Simulation summary

Formula, Space group, Case, experimental value, Functional, Remark, Result
AlGaPAs, P3m1, "neutral arsenic-on-aluminum antisite, 36-atom supercell", -, DFT-HSE06, -, calculated widest gap near the Fermi level 0.977 eV; calculated gap between filled and empty levels 0.977 eV
InAgTi, C2/m, "(1 0 0) surface plane, t_film = 21.4 Å", -, DFT-HSE06, -, calculated band gap 0.00 eV
Ni₆Pt₃Pd, Pm, -, -, DFT-HSE06, -, calculated band gap 0.00 eV
In₂AuSc₃, P4/mmm, "gallium incorporated on the indium sublattice, site fraction 1/8", -, DFT-HSE06, -, density of states within about 0.4 eV of the Fermi level 0.526 states/eV per atom
HfZr2MoC4, C2/m, "(010) surface, 4.8 Å film", -, HSE12, doubtful: it includes the strain energy of another functional's geometry, surface energy 3.39 J/m²
MgCu2SiSe3Te, Cm, "(010) surface, 8.2 Å film", -, DFT-PBEsol, -, ionization potential 5.53 eV
Ti₅Se₂S₂, C2/m, -, -, PET-OMAD-S (machine-learned potential), -, volume 16.7 Å³ per atom
Mo2VSe5Te, Cm, -, -, HSE12s, -, net moment 0.11 μB per atom
AlZn₃Y₄, Pmmm, "neutral yttrium monovacancy (next to 2 Al and 6 Zn), 32-atom supercell", -, DFT-r2SCAN, -, density of states within about 0.4 eV of the Fermi level 0.700 states/eV per atom
AlGa₅P₆, Pmm2, "neutral aluminum-on-phosphorus antisite (site 2 of 4), supercell size: 24 atoms, reference: pure elements", -, MACE-MPA-0 (machine-learned potential), -, defect formation energy 1.95 eV
Al₃BN₂P₂, P4̄m2, -, -, DD-r2SCANH, -, calculated widest gap near the Fermi level 1.389 eV; calculated gap between filled and empty levels 1.389 eV
MoIrO6, P4/mnc, "Pt substituting for Ir, 1 in 4", -, DFT-r2SCAN, doubtful: the cell isn't fully relaxed, substitution energy 2.13 eV
half-Heusler GaLiSi, -, "(1 1 0) surface plane, t_film = 22.6 Å", -, r2SCAN+D3(BJ)-ATM+SOC, doubtful: it includes the strain energy of another functional's geometry, surface energy 1.18 J/m²
NbV2C2, R-3m, "(11-20) surface, 10.5 Å film", -, HSE03, -, work function 3.58 eV
tetragonal yttrium dicarbide, I4/mmm, "sodium incorporated on the yttrium sublattice, site fraction 1/8", -, DFT-r2SCAN, -, density of states within about 0.4 eV of the Fermi level 0.230 states/eV per atom
CoSc₂Si₂, P4/mbm, "(1 0 0) surface plane, t_film = 12.2 Å", -, r2SCAN-L, -, density of states within about 0.2 eV of the Fermi level 0.722 states/eV per atom
Sn₂LaLi, Cmcm, "lutetium incorporated on the lanthanum sublattice, doped with 25% lutetium", -, DFT-PBEsol, doubtful: this method may have relaxed the cell to another structure than the given one, density of states within about 0.4 eV of the Fermi level 0.326 states/eV per atom
Rh₅ZrSc₄, P4/mmm, -, -, PET-OMat-S (machine-learned potential), -, lowest optical phonon at the zone centre (negative if imaginary) 52.00 cm⁻¹
Ti2PtSi2, P4/mbm, "(100) surface, 12.4 Å film", -, DFT-HSE06, doubtful: it includes the strain energy of another functional's geometry, surface energy 2.19 J/m²
Al₂Fe₃Ge, P6₃/mmc, -, -, DFT (LDA), -, density of states within about 0.4 eV of the Fermi level 0.689 states/eV per atom; spin polarisation near the Fermi level -39.27 %; largest spin moment on one atom 1.484 μB
MnBr₂ (manganous bromide), P6₃mc, "neutral bromine monovacancy (site 2 of 2), supercell size: 24 atoms, chemical potential limit: Br-rich", -, DFT-HSE06, doubtful: it includes the strain energy of another functional's geometry, defect formation energy 3.73 eV
YbAuIn2, Cmcm, -, -, DFT-PBEsol, doubtful: two programs disagree under PBEsol, density of states within about 0.4 eV of the Fermi level 3.394 states/eV per atom
Ni₃PtCa₂, R3̄m, -, -, MS-B86bl, -, density of states within about 0.4 eV of the Fermi level 0.762 states/eV per atom
Au₂Ba₄AsP, P2/m, "neutral arsenic monovacancy, 32-atom supercell", -, DFT-PBEsol, doubtful, net spin moment of the cell 0.313 μB; largest spin moment on one atom 0.009 μB
CuCoTi₆, I4/mmm, "(1 0 0) surface plane, t_film = 10.5 Å", -, r2SCAN+rVV10, -, work function 4.05 eV
Mo₂V, Cmcm, "(0 0 1) surface plane, t_film = 13.0 Å", -, DFT-HSE06, -, calculated band gap 0.00 eV
Zn₆Au₆Ca, C2/m, "silver incorporated on the zinc sublattice (site 2 of 2), site fraction 1/12", -, r2SCAN+D3(BJ)-ATM, doubtful: it includes the strain energy of another functional's geometry, substitution energy 0.49 eV
CoMn₃V₂Si₂, R3m, "neutral vanadium monovacancy (next to 1 Co and 7 Mn), 32-atom supercell", -, DFT-r2SCAN, doubtful, mean outward shift of the defect site's first shell of neighbours -0.067 Å; largest shift of a host atom 0.084 Å
PdIrLa₂, P4/mmm, "(1 1 0) surface plane, t_film = 7.6 Å", -, HSEsol, -, work function 3.04 eV
Ga₂Al₂Se₄TeS, P1, -, -, DFT (LDA), doubtful: it includes the strain energy of another functional's geometry, energy of mixing from Ga4Se4TeS and Al4Se4TeS in the Pmm2 structure 2.011 meV/atom
Zn₄Pd₂Pt₃, P3̄m1, "(0001) surface plane, t_film = 8.0 Å", -, BLYP, -, calculated band gap 0.00 eV
Ga4Sb3As, Amm2, -, "GaAs0.25Sb0.75 (alloy, F-43m): band gap 0.68 eV (polycrystal, 300 K, optical)", DFT-HSE06, -, calculated band gap 0.36 eV